compound	symmetry	method	formation energy from the elements [eV/atom]
Li3Sn	Fm-3m, #225	r2SCAN	-0.42
UNb2O8	Cmm2, #35	r2SCAN	-2.97
Cs4Rb2Np2O9	R-3m	r2SCAN	-2.35
Rb2VRh3As4	P4_2/mcm, #132	r²SCAN+rVV10	-0.62